- CsMg3ZnPAs2 (space group Pmm2): r2SCAN hole mass (harmonic mean over directions) 0.466 m_e
- Mg₂SrSb₂O₈ (space group P-3, trigonal), lattice fixed to that of SrMg₂P₂O₈: mBJ (remark: doubtful) hole mass (harmonic mean over directions) 7.297 m_e